First-principles data

orthorhombic Al2NiSc in Cmcm, no. 63, (110) top surface, current in that plane and perpendicular to [1-10], single crystal with fully diffuse surfaces by r2SCAN + a Boltzmann size-effect model (remark: not checked against measurements; its bulk resistivity comes from a calculation that missed its lab check) => electrical resistivity as a 5 nm thin film at 295 K 53.2 uOhm cm, electrical resistivity as a 10 nm thin film at 295 K 40.0 uOhm cm, electrical resistivity as a 20 nm thin film at 295 K 32.5 uOhm cm
Ni3Sn in P63/mmc, (0001) top surface, current in that plane and perpendicular to [11-20], single crystal with fully diffuse surfaces by r2SCAN + a Boltzmann size-effect model (remark: not checked against measurements; its bulk resistivity comes from a calculation that missed its lab check) => electrical resistivity as a 5 nm thin film at 295 K 45.7 uOhm cm, electrical resistivity as a 10 nm thin film at 295 K 31.9 uOhm cm, electrical resistivity as a 20 nm thin film at 295 K 24.3 uOhm cm
tetragonal Zr2Al in I4/mcm, no. 140, (101) top surface, current along [11-1], single crystal with fully diffuse surfaces by r2SCAN + a Boltzmann size-effect model (remark: not checked against measurements; its bulk resistivity comes from a calculation that missed its lab check) => electrical resistivity as a 5 nm thin film at 295 K 64.4 uOhm cm, electrical resistivity as a 10 nm thin film at 295 K 55.2 uOhm cm, electrical resistivity as a 20 nm thin film at 295 K 51.1 uOhm cm
L12 NbRu3, averaged over orientations, single crystal with fully diffuse surfaces by RPBE + a Boltzmann size-effect model (remark: not checked against measurements; its bulk resistivity comes from a calculation that missed its lab check) => electrical resistivity as a 5 nm thin film at 295 K 19.3 uOhm cm, electrical resistivity as a 10 nm thin film at 295 K 16.6 uOhm cm, electrical resistivity as a 20 nm thin film at 295 K 15.2 uOhm cm, electrical resistivity as a 50 nm thin film at 295 K 14.4 uOhm cm
L12 NbRh3, averaged over orientations, single crystal with fully diffuse surfaces by r2SCAN + a Boltzmann size-effect model (remark: not checked against measurements; its bulk resistivity comes from a calculation that missed its lab check) => electrical resistivity as a 5 nm thin film at 295 K 17.7 uOhm cm, electrical resistivity as a 10 nm thin film at 295 K 13.3 uOhm cm, electrical resistivity as a 20 nm thin film at 295 K 10.9 uOhm cm, electrical resistivity as a 50 nm thin film at 295 K 9.39 uOhm cm
fluorite-type PtGa2 in Fm-3m, averaged over orientations, single crystal with fully diffuse surfaces by PBEsol + a Boltzmann size-effect model (remark: not checked against measurements; its bulk resistivity comes from a calculation that missed its lab check) => electrical resistivity as a 5 nm thin film at 295 K 18.7 uOhm cm, electrical resistivity as a 10 nm thin film at 295 K 14.8 uOhm cm, electrical resistivity as a 20 nm thin film at 295 K 12.8 uOhm cm, electrical resistivity as a 50 nm thin film at 295 K 11.6 uOhm cm
tetragonal CaPd2P2 in I4/mmm, no. 139, (110) top surface, current along [1-11], single crystal with fully diffuse surfaces by r2SCAN + a Boltzmann size-effect model (remark: not checked against measurements; its bulk resistivity comes from a calculation that missed its lab check) => electrical resistivity as a 5 nm thin film at 295 K 27.1 uOhm cm, electrical resistivity as a 10 nm thin film at 295 K 21.8 uOhm cm, electrical resistivity as a 20 nm thin film at 295 K 19.1 uOhm cm
MoPt2-type VNi2, (100) top surface, current in that plane and perpendicular to [010], single crystal with fully diffuse surfaces by r2SCAN + a Boltzmann size-effect model (remark: not checked against measurements; its bulk resistivity comes from a calculation that missed its lab check) => electrical resistivity as a 5 nm thin film at 295 K 70.2 uOhm cm, electrical resistivity as a 10 nm thin film at 295 K 56.6 uOhm cm, electrical resistivity as a 20 nm thin film at 295 K 49.6 uOhm cm
CaCu5-type LaCu5 in P6/mmm, averaged over orientations, single crystal with fully diffuse surfaces by PBEsol + a Boltzmann size-effect model (remark: not checked against measurements; its bulk resistivity comes from a calculation that missed its lab check; the phonons aren't converged) => electrical resistivity as a 5 nm thin film at 295 K 37.7 uOhm cm, electrical resistivity as a 10 nm thin film at 295 K 31.4 uOhm cm, electrical resistivity as a 20 nm thin film at 295 K 28.2 uOhm cm, electrical resistivity as a 50 nm thin film at 295 K 26.4 uOhm cm
H-phase Ti2AlN, (11-20) top surface, current along [1-100], single crystal with fully diffuse surfaces by r2SCAN + a Boltzmann size-effect model (remark: not checked against measurements; its bulk resistivity comes from a calculation that missed its lab check) => electrical resistivity as a 5 nm thin film at 295 K 29.6 uOhm cm, electrical resistivity as a 10 nm thin film at 295 K 22.8 uOhm cm, electrical resistivity as a 20 nm thin film at 295 K 19.1 uOhm cm
rhombohedral Y2Rh3Ge in R-3m, no. 166, (11-20) top surface, current in that plane and perpendicular to [1-10-1], single crystal with fully diffuse surfaces by r2SCAN + a Boltzmann size-effect model (remark: not checked against measurements; its bulk resistivity comes from a calculation that missed its lab check) => electrical resistivity as a 5 nm thin film at 295 K 41.6 uOhm cm, electrical resistivity as a 10 nm thin film at 295 K 36.1 uOhm cm, electrical resistivity as a 20 nm thin film at 295 K 33.2 uOhm cm
CrB-type HfAl, (010) top surface, current along [100], single crystal with fully diffuse surfaces by r2SCAN + a Boltzmann size-effect model (remark: not checked against measurements; its bulk resistivity comes from a calculation that missed its lab check) => electrical resistivity as a 5 nm thin film at 295 K 18.2 uOhm cm, electrical resistivity as a 10 nm thin film at 295 K 16.1 uOhm cm, electrical resistivity as a 20 nm thin film at 295 K 15.1 uOhm cm
MgIn in P4/mmm, averaged over orientations, single crystal with fully diffuse surfaces by r2SCAN + SOC + a Boltzmann size-effect model (remark: not checked against measurements; its bulk resistivity comes from a calculation that missed its lab check) => electrical resistivity as a 5 nm thin film at 295 K 13.9 uOhm cm, electrical resistivity as a 10 nm thin film at 295 K 9.92 uOhm cm, electrical resistivity as a 20 nm thin film at 295 K 7.74 uOhm cm, electrical resistivity as a 50 nm thin film at 295 K 6.41 uOhm cm
tetragonal Pt2CuIn in P4/mmm, no. 123, (101) top surface, current along [010], single crystal with fully diffuse surfaces by r2SCAN + a Boltzmann size-effect model (remark: not checked against measurements; its bulk resistivity comes from a calculation that missed its lab check) => electrical resistivity as a 5 nm thin film at 295 K 25.5 uOhm cm, electrical resistivity as a 10 nm thin film at 295 K 17.9 uOhm cm, electrical resistivity as a 20 nm thin film at 295 K 13.5 uOhm cm
cubic LuRu in Pm-3m, no. 221, averaged over orientations, single crystal with fully diffuse surfaces by r2SCAN + SOC + a Boltzmann size-effect model (remark: not checked against measurements; its bulk resistivity comes from a calculation that missed its lab check) => electrical resistivity as a 5 nm thin film at 295 K 15.2 uOhm cm, electrical resistivity as a 10 nm thin film at 295 K 11.4 uOhm cm, electrical resistivity as a 20 nm thin film at 295 K 9.45 uOhm cm, electrical resistivity as a 50 nm thin film at 295 K 8.28 uOhm cm
D022 Al3Nb in I4/mmm, no. 139, (101) top surface, current along [010], single crystal with fully diffuse surfaces, D022 structure by r2SCAN + a Boltzmann size-effect model (remark: not checked against measurements; its bulk resistivity comes from a calculation that missed its lab check) => electrical resistivity as a 5 nm thin film at 295 K 105 uOhm cm, electrical resistivity as a 10 nm thin film at 295 K 69.6 uOhm cm, electrical resistivity as a 20 nm thin film at 295 K 48.8 uOhm cm
CrB-type CaSi in Cmcm, no. 63, (100) top surface, current in that plane and perpendicular to [001], single crystal with fully diffuse surfaces by r2SCAN + a Boltzmann size-effect model (remark: not checked against measurements; its bulk resistivity comes from a calculation that missed its lab check) => electrical resistivity as a 5 nm thin film at 295 K 94.8 uOhm cm, electrical resistivity as a 10 nm thin film at 295 K 80.3 uOhm cm, electrical resistivity as a 20 nm thin film at 295 K 72.6 uOhm cm
LiRhAl2 in Fm-3m, (111) top surface, current along [10-1], single crystal with fully diffuse surfaces by r2SCAN + a Boltzmann size-effect model (remark: not checked against measurements; its bulk resistivity comes from a calculation that missed its lab check) => electrical resistivity as a 5 nm thin film at 295 K 17.0 uOhm cm, electrical resistivity as a 10 nm thin film at 295 K 12.7 uOhm cm, electrical resistivity as a 20 nm thin film at 295 K 10.5 uOhm cm
YRu2Si2 in I4/mmm, averaged over orientations, single crystal with fully diffuse surfaces by PBEsol + a Boltzmann size-effect model (remark: not checked against measurements; its bulk resistivity comes from a calculation that missed its lab check) => electrical resistivity as a 5 nm thin film at 295 K 28.6 uOhm cm, electrical resistivity as a 10 nm thin film at 295 K 22.2 uOhm cm, electrical resistivity as a 20 nm thin film at 295 K 18.8 uOhm cm, electrical resistivity as a 50 nm thin film at 295 K 16.9 uOhm cm
LaOs2Si2 in I4/mmm, (101) top surface, current in that plane and perpendicular to [010], single crystal with fully diffuse surfaces by r2SCAN + a Boltzmann size-effect model (remark: not checked against measurements; its bulk resistivity comes from a calculation that missed its lab check) => electrical resistivity as a 5 nm thin film at 295 K 23.3 uOhm cm, electrical resistivity as a 10 nm thin film at 295 K 18.5 uOhm cm, electrical resistivity as a 20 nm thin film at 295 K 16.0 uOhm cm
cubic Laves phase Al2La in Fd-3m, no. 227, averaged over orientations, single crystal with fully diffuse surfaces by RPBE + a Boltzmann size-effect model (remark: not checked against measurements; its bulk resistivity comes from a calculation that missed its lab check) => electrical resistivity as a 5 nm thin film at 295 K 73.1 uOhm cm, electrical resistivity as a 10 nm thin film at 295 K 64.5 uOhm cm, electrical resistivity as a 20 nm thin film at 295 K 60.3 uOhm cm, electrical resistivity as a 50 nm thin film at 295 K 58.0 uOhm cm
hexagonal LuPdIn in P-62m, no. 189, (0001) top surface, current in that plane and perpendicular to [11-20], single crystal with fully diffuse surfaces by r2SCAN + a Boltzmann size-effect model (remark: not checked against measurements; its bulk resistivity comes from a calculation that missed its lab check; the phonons aren't converged) => electrical resistivity as a 5 nm thin film at 295 K 66.5 uOhm cm, electrical resistivity as a 10 nm thin film at 295 K 61.4 uOhm cm, electrical resistivity as a 20 nm thin film at 295 K 58.7 uOhm cm
YRh2Si2 in I4/mmm, averaged over orientations, single crystal with fully diffuse surfaces by r2SCAN + a Boltzmann size-effect model (remark: not checked against measurements; its bulk resistivity comes from a calculation that missed its lab check) => electrical resistivity as a 5 nm thin film at 295 K 38.8 uOhm cm, electrical resistivity as a 10 nm thin film at 295 K 30.1 uOhm cm, electrical resistivity as a 20 nm thin film at 295 K 25.4 uOhm cm, electrical resistivity as a 50 nm thin film at 295 K 22.6 uOhm cm
Ni2Si in Pnma, (010) top surface, current in that plane and perpendicular to [100], single crystal with fully diffuse surfaces by r2SCAN + a Boltzmann size-effect model (remark: not checked against measurements; its bulk resistivity comes from a calculation that missed its lab check) => electrical resistivity as a 5 nm thin film at 295 K 32.0 uOhm cm, electrical resistivity as a 10 nm thin film at 295 K 26.2 uOhm cm, electrical resistivity as a 20 nm thin film at 295 K 23.2 uOhm cm
cubic Pt7Cu in Fm-3m, no. 225, averaged over orientations, single crystal with fully diffuse surfaces by r2SCAN + SOC + a Boltzmann size-effect model (remark: not checked against measurements; its bulk resistivity comes from a calculation that missed its lab check) => electrical resistivity as a 5 nm thin film at 295 K 19.7 uOhm cm, electrical resistivity as a 10 nm thin film at 295 K 16.5 uOhm cm, electrical resistivity as a 20 nm thin film at 295 K 14.9 uOhm cm, electrical resistivity as a 50 nm thin film at 295 K 14.0 uOhm cm
Pd2In3 in P-3m1, (10-11) top surface, current along [-12-10], single crystal with fully diffuse surfaces by r2SCAN + a Boltzmann size-effect model (remark: not checked against measurements; its bulk resistivity comes from a calculation that missed its lab check) => electrical resistivity as a 5 nm thin film at 295 K 20.3 uOhm cm, electrical resistivity as a 10 nm thin film at 295 K 14.3 uOhm cm, electrical resistivity as a 20 nm thin film at 295 K 10.9 uOhm cm
γ-TiCu, (110) top surface, current in that plane and perpendicular to [1-10], single crystal with fully diffuse surfaces by r2SCAN + a Boltzmann size-effect model (remark: not checked against measurements; its bulk resistivity comes from a calculation that missed its lab check) => electrical resistivity as a 5 nm thin film at 295 K 41.5 uOhm cm, electrical resistivity as a 10 nm thin film at 295 K 33.8 uOhm cm, electrical resistivity as a 20 nm thin film at 295 K 29.8 uOhm cm
CrB-type NbB, (111) top surface, current along [10-1], single crystal with fully diffuse surfaces by r2SCAN + a Boltzmann size-effect model (remark: not checked against measurements; its bulk resistivity comes from a calculation that missed its lab check) => electrical resistivity as a 5 nm thin film at 295 K 22.9 uOhm cm, electrical resistivity as a 10 nm thin film at 295 K 17.0 uOhm cm, electrical resistivity as a 20 nm thin film at 295 K 13.7 uOhm cm
hexagonal LiPd in P-6m2, no. 187, (11-20) top surface, current in that plane and perpendicular to [0001], single crystal with fully diffuse surfaces by r2SCAN + a Boltzmann size-effect model (remark: not checked against measurements; its bulk resistivity comes from a calculation that missed its lab check) => electrical resistivity as a 5 nm thin film at 295 K 15.7 uOhm cm, electrical resistivity as a 10 nm thin film at 295 K 9.03 uOhm cm, electrical resistivity as a 20 nm thin film at 295 K 5.56 uOhm cm
Ti3AlC2 in P63/mmc, averaged over orientations, single crystal with fully diffuse surfaces by r2SCAN + a Boltzmann size-effect model (remark: not checked against measurements; its bulk resistivity comes from a calculation that missed its lab check) => electrical resistivity as a 5 nm thin film at 295 K 64.4 uOhm cm, electrical resistivity as a 10 nm thin film at 295 K 47.8 uOhm cm, electrical resistivity as a 20 nm thin film at 295 K 38.7 uOhm cm, electrical resistivity as a 50 nm thin film at 295 K 33.2 uOhm cm
hexagonal CaCu5 in P6/mmm, no. 191, (10-10) top surface, current along [0001], single crystal with fully diffuse surfaces by r2SCAN + a Boltzmann size-effect model (remark: not checked against measurements; its bulk resistivity comes from a calculation that missed its lab check) => electrical resistivity as a 5 nm thin film at 295 K 8.26 uOhm cm, electrical resistivity as a 10 nm thin film at 295 K 6.16 uOhm cm, electrical resistivity as a 20 nm thin film at 295 K 4.99 uOhm cm
orthorhombic Rh2Si in Pnma, no. 62, (101) top surface, current in that plane and perpendicular to [010], single crystal with fully diffuse surfaces by r2SCAN + a Boltzmann size-effect model (remark: not checked against measurements; its bulk resistivity comes from a calculation that missed its lab check) => electrical resistivity as a 5 nm thin film at 295 K 62.5 uOhm cm, electrical resistivity as a 10 nm thin film at 295 K 55.3 uOhm cm, electrical resistivity as a 20 nm thin film at 295 K 51.8 uOhm cm